Ge, nearest-neighbor P_Ge–Sn_Ge pair, at the measured lattice, charge +1, C3v symmetry, atom: the defect's P, with 3 Ge and 1 Sn as neighbours by r2SCAN meta-GGA => on-site IFC along the stiffest principal axis (rest of the lattice fixed) 11.4 eV/Å², on-site force constant along the intermediate principal axis (all other atoms fixed) 11.0 eV/Å², on-site IFC (softest axis, other atoms fixed) 11.0 eV/Å²